First-principles data

* gaseous InBr3, name: indium tribromide: binary-encounter-Bethe (BEB) theory on G0W0 levels//ωB97X-D3(BJ) (remark: not checked against measurements) electron energy at the peak of the ionization cross section 64 eV